Calculations on NaLa2Sb3O11 (Pn-3) with r2SCAN, with faces that a learned potential relaxed and DFT didn't yield a formation energy of a 5 nm nanoparticle from MLIP-relaxed slabs (no DFT relaxation) of -2.154 eV atom⁻¹.